Computed values

Calculations on orthorhombic NbTaCr2O8 in #44 with HSE03 yield a computed band gap of 3.02 eV.